Computed values

PBEsol+SOC run on ZrSe in No. 225, in the unit cell of TbSe finished: calculated energy band gap = 0.00 eV
PBE+U run on NiMnP2O8 in No. 11 finished: cell length a = 4.765 Å, unit-cell edge length b = 5.750 Å, cell parameter along the c axis = 9.829 Å, angle β between the conventional lattice vectors a and c = 90.60 deg
PBEsol run on Al8C3Si3 in Cm, +3% biaxial strain in the (001) plane, other dimensions held finished: density of states within about 0.4 eV of the Fermi energy = 0.221 states/eV per atom, mean in-plane stress (negative in compression) = 5.682 GPa
TPSS run on Sn2NiPdAg4 in No. 6 (remark: doubtful: it includes the strain energy of another functional's geometry) finished: formation energy = -0.09 eV/atom
PET-MAD-S 1.6 (machine-learned potential) run on HfTi3O8 in P2/m, +1.2% biaxial strain in the (001) plane finished: strain-induced change in total energy = 3.095 meV/atom, mean in-plane stress (negative in compression) = 3.809 GPa
LDA run on ordered Si0.5Ge0.5 in No. 156, [1-100] axis strained uniaxially by -1% finished: atomic volume = 20.7 Å³/atom
PW91 run on NbTaLiNaO6 in No. 146 finished: formation energy = -2.70 eV/atom
PBE+D3(BJ) run on BiAs3Se2Te4 in No. 160 (remark: doubtful: the gap is so narrow that the bands may be crossed or inverted) finished: calculated energy band gap = 0.06 eV
LDA run on ZrCdO2Br2 in No. 99 (remark: doubtful) finished: harmonic mean of the directional hole effective masses = 1.566 mₑ
PBE run on Ge3Sn3Si2 in Cm, at 3 GPa finished: longest Sn bond length in the first coordination shell = 2.840 Å, relative change in volume ΔV/V0 = -5.336 %
PET-OMAD-S+D3(BJ) (machine-learned potential) run on Al3In5N4P4 in No. 156, biaxially strained by +2% in the (0001) plane finished: strain-induced change in total energy = 6.680 meV/atom, mean in-plane stress (negative in compression) = 2.957 GPa
PET-OMat-S+D3(BJ) (machine-learned potential) run on portlandite CaH2O2, +1.5% (0001) biaxial strain, out-of-plane dimension fixed finished: strain-induced change in total energy = 1.981 meV/atom, mean in-plane stress (negative in compression) = 1.975 GPa